Calculated properties

The (100) surface of Mg2Zn3S5 (Imm2) (7.7 Å film) was studied in r2SCAN, where its calculated minimum direct energy gap equals 3.391 eV.
Within HSE06, Ag4O4Si (P42/n) is found to have a calculated minimum direct energy gap of 2.276 eV.